| Compound | Space group | Case | Functional | Remark | Activation energy of diffusion at a fixed vacancy concentration [eV] |
|---|---|---|---|---|---|
| TiSi2 | Cmcm | Nb migration by the vacancy mechanism, on Ti's site, paired with a vacancy of Ti, axes a < c < b | PBEsol on r²SCAN geometries | the same calculation in r2SCAN missed its lab check; an upper bound | 5.55 |
| Ni₃Si | Pm3̄m, cubic | Rh diffusion by exchange with a vacancy, Ni-site substitutional–vacancy pair, vacancy also on the Ni site | PBEsol on r²SCAN geometries | the same calculation in r2SCAN missed its lab check; an upper bound | 1.12 |
| Ta₂C | P3̄m1, trigonal | Sn diffusion by exchange with a vacancy, Ta-site substitutional–vacancy pair, vacancy also on the Ta site | optB86b-vdW on r²SCAN geometries | the same calculation in r2SCAN missed its lab check | 2.91 |